First-principles data

Sc<sub>3</sub>Hf<sub>2</sub>TiC<sub>4</sub> (P-3m1)
functional: DFT-LDA
theoretical band gap: 0.0 eV

Ta5Si8 (P4/mbm)
functional: r²SCAN
theoretical band gap: 0.0 eV

Ca<sub>4</sub>PbS<sub>5</sub> (I4/m)
functional: HSE
theoretical band gap: 2.8 eV

CsNaLiAlO<sub>3</sub> (Ama2)
functional: PBE0
theoretical band gap: 5.8 eV